Calculated properties

Formula & Space group & System & Method & Remark & Result \\
\hline
NiAl & Pm3̄m, #221 & unsupported (111) film with a thickness of 0.74 nm, made, atomic layers: 9, termination: Al on both faces & RPBE on rescaled r2SCAN geometries & this method missed its lab check on elements' work functions & Φ 4.26 eV \\
glassy phosphosilicate network of composition Si₃₂P₄O₇₄ with 0.125 P atoms per Si & - & reaction Si-O + HCl → Si-Cl + H-O of one molecule with one Si-O bond, one representative site, d(Si–O) = 1.62 Å, ∠Si–O–Si = 141°, attacked Si bound to 4 O, leaving O to 2 Si & PBE0-D3(BJ) on r2SCAN+rVV10 geometries & the glass is a bond-switching model; the highest of 2 saddles & calculated electronic gap of the cell at k = 0 in the transition state (TS) 5.75 eV \\
HfO₂ (polar orthorhombic, Pca2_1) co-doped with Al on 12.5% and Si on 6.25% of cation sites, with charge-compensating vacancies on 3.12% of the O sublattice & - & no applied stress, random alloy modelled by one Hf₂₆Al₄Si₂O₆₂ SQS, single-domain, axis convention: 1 the longest axis, 3 parallel to P on the fluorite-referenced branch & DFT (LDA) & not checked against measurements; uncertain, as one strain is very soft & piezoelectric coefficient d33 -5.8 pm/V; piezoelectric coefficient d31 8.0 pm/V; piezoelectric coefficient d32 -6.1 pm/V; piezoelectric coefficient d15 -0.8 pm/V; piezoelectric coefficient d24 25.0 pm/V \\
the reaction CH2NH2* → CHNH2* + H* on Ru/Si-terminated CsCl-type RuSi(110) & - & - & RPBE//rev-vdW-DF2 & - & energy barrier for the surface reaction from the adsorbed initial state 0.89 eV \\
amorphous indium-zinc oxide (1:1 In:Zn) & - & Zn atom (neighbours O at 1.88, 1.90, 1.93 and 2.30 Å; nearest metal In at 3.01 Å), quenched structure 2, no defects & DFT (r2SCAN) & not checked against measurements; a learned potential made the glass & initial-state Zn 1s core-level binding energy shift relative to the Zn average in the defect-free film 0.35 eV \\
CH2C(NH2)NH2 adsorbed on Ni/Si-terminated NiSi(111) & - & - & rev-vdW-DF2 & - & closest C(ads)–Si(surf) contact 1.93 Å; closest N(ads)–Si(surf) contact 1.95 Å; intramolecular C–C bond length of the adsorbed species 1.53 Å; maximum C–N bond distance in the adsorbate 1.54 Å \\
single Li impurity in porous organosilicate glass (SiCOH) with methyl groups numbering two-thirds of the Si atoms & - & charge state +1, ground-state site in each structural model, averaged over models & DFT (r2SCAN) & the glass is a bond-switching model & electrons lost by Li according to Bader charge analysis 0.92 e; net spin moment 0 μB \\
gaseous HfOI2⁻ & - & doublet, anion of: diiodooxohafnium & ωB97X-D3(BJ) & - & internuclear separation R(Hf–O) 1.770 Å; distance from central Hf to ligand I 2.784 Å; I-Hf-I bond angle 131 °; iodine–hafnium–oxygen angle 115 ° \\
tetragonal P42/nmc ZrO₂ with Ge substituting 6.25% of the cations & - & polar-phase (001) in-plane lattice, ε∥ = -2%, this phase in its lowest-energy epitaxial orientation, single quasirandom Zr₃₀Ge₂O₆₄ supercell & HSE06 on r2SCAN+rVV10 geometries & the same calculation in r2SCAN+rVV10 missed its lab check & energy relative to the polar orthorhombic Pca2_1 film -21.0 meV per formula unit \\
clean AlN(101̄0) surface & - & ordered monolayer of the thiol C18H38S (R-SH → RS* + H*, R = octadecyl, H* on a surface anion), areal density 4.32 nm⁻², 2-molecule supercell & BEEF-vdW on rev-vdW-DF2 geometries & this kind of calculation missed its lab check; such changes were mostly too negative & surface-dipole contribution to the work function change on coating (vacuum-level step, no band bending) -0.37 eV \\
the Σ17 (410)[001] symmetric tilt grain boundary in diamond-cubic Si & - & - & DFT (r2SCAN) & - & radius of the largest sphere that contains no nucleus 2.57 Å \\
NaCl-type Al₀.₇₅Sc₀.₂₅N with Ga substituting 25% of the cations & - & zero stress, one Al₂₄Sc₁₂Ga₁₂N₄₈ special quasirandom structure (SQS) & r2SCAN+rVV10 & - & ECN of Al 5.9; average bond length of Al 2.065 Å; ECN of Sc 5.9; average bond length of Sc 2.167 Å; ECN of Ga 5.9; average bond length of Ga 2.106 Å \\